Within r2SCAN+rVV10, the band of the rock of CH3 bonded to Si (mixed with the antisymmetric Si-C stretch of CH3 bonded to Si; the 2nd highest in wavenumber of 3 such; 2 modes per cell) at the reacting site before the step O-SiMe3* + SiH2(NEt2)2 → O-SiH2(NEt2)* + SiMe3(NEt2) (earlier: SiMe3(NMe2) binds at O-H and loses NMe2 as HNMe2) on α-cristobalite SiO<sub>2</sub>(101) with a single-silanol density of 4.9 nm⁻² (1.6 nm² cell) (remark: such values missed their lab check in r2SCAN+rVV10) is found to have a harmonic wavenumber (intensity-weighted mean) of 762 cm-1 and a harmonic wavenumber with D in place of H of 621 cm-1.